Formula; Case; Functional; Remark; Result
H3O⁺-promoted hydrolysis of the Si–N bond of the Si3N4 model cluster SiF3-NHSi(NH2)3 in water; with 3 extra explicit water molecules and 1 M etchant, via an associative route; PBE0-D3(BJ)/SMD//B3LYP-D4; "this method missed its lab check; in ωB97M-V/SMD it lies below a neighboring minimum, so is no barrier from that side"; Gibbs free energy of the second transition state (H transfer) relative to the separated reactants at 25 °C -30.9 kJ/mol
tin-oxo resist model compound Sn(OH)3-OSn(OH)2CH3 undergoing Sn–O cleavage by H3PO4 in aqueous medium; 1 M etchant, 3 more waters treated explicitly, bond from the metal to the incoming group forms first; LC-ωPBE-D3(BJ)/SMD//B3LYP-D4; "this method missed its lab check; no saddle was found, so a constrained structure stands in for it; includes the metal's uptake of water; the metal may hold too few waters; forms with a further bridge, which can be much lower, were left out"; Gibbs free energy change ΔG on going from the separated reactants to the second TS (Sn–O scission) at 25 °C -43.7 kJ/mol
aqueous-phase scission of the Si-O linkage by H2F3⁻ in the Si(CH3)(OH)2-OSi(OH)3 cluster representing an organosilicate low-κ dielectric; with 3 extra explicit water molecules and 1 M etchant, via an associative route; PBE0-D3(BJ)/SMD//B3LYP-D4; "this method missed its lab check; in ωB97M-V/SMD it lies below a neighboring minimum, so is no barrier from that side"; Gibbs free energy of the second transition state (H transfer) relative to the separated reactants at 25 °C 48.5 kJ/mol
oxidative attack of aqueous H2O2, together with HF, on the Ge–Si bond of the SiGe model cluster GeH(OH)2-SiH3; stepwise oxidation mechanism, with 3 additional explicit waters, etchant as a preformed complex at 1 M; r2SCAN-D4/SMD//B3LYP-D4; "this method missed its lab check; no saddle was found, so a constrained structure stands in for it"; "relative free energy of TS2 at 25 °C (Si-O bond formation, separated reactants taken as zero) 17.8 kJ/mol; TS4 Gibbs energy ΔG referenced to the separate reactants at 25 °C (Si–F bond rupture) 33.4 kJ/mol"
the aqueous cleavage of the Si-F bond of Si(SiH3)3-F (a cluster model of silicon after a halogen's etch) by water; 2 further explicit waters, in pure water, associative path; ωB97M-V/SMD//B3LYP-D4; "this method missed its lab check; in ωB97M-V/SMD it lies below a neighboring minimum, so is no barrier from that side"; Gibbs free energy of the second transition state (H transfer) relative to the separated reactants at 25 °C 74.5 kJ/mol
the aqueous oxidation of the Ge-Si bond of Ge(OH)2F-SiH3 (a cluster model of SiGe) by HO2⁻; 3 further explicit waters, etchant at 1 mol/L, multistep oxidation; r2SCAN-D4/SMD//B3LYP-D4; this method missed its lab check; "Gibbs energy of the second transition state relative to the separated reactants (Si-O forms and Ge-O breaks, 25 °C) 7.0 kJ/mol; Gibbs energy of intermediate II relative to the separated reactants, prior to bond cleavage, 25 °C -17.0 kJ/mol; Gibbs energy of the third transition state relative to the separated reactants (Ge-O forms, Ge-Si breaks, O-O breaks and H transfer, 25 °C) -27.5 kJ/mol"
the aqueous cleavage of the Si-Cl bond of Si(SiH3)3-Cl (a cluster model of silicon after a halogen's etch) by HF2⁻; 1 further explicit water, etchant at 1 mol/L, associative path; PBE0-D3(BJ)/SMD//B3LYP-D4; "this method missed its lab check; no saddle was found, so a constrained structure stands in for it; with so few waters the separated reactants lie too high, so the etchant seems too reactive"; Gibbs free energy change ΔG on going from the separated reactants to the second TS (Si–Cl scission) at 25 °C 0.8 kJ/mol
aqueous cleavage of the Si-Ge bond of Si(OH)-Ge at a corner of a ten-atom cage cut from silicon and capped with H, as on a (111) face, with Si elsewhere (a cluster model of SiGe) by HF2⁻; with 3 extra explicit water molecules and 1 M etchant, via an associative route; r2SCAN-D4/SMD//B3LYP-D4; "this method missed its lab check; no saddle was found, so a constrained structure stands in for it"; Gibbs free energy change ΔG on going from the separated reactants to the second TS (Si–Ge scission) at 25 °C 51.2 kJ/mol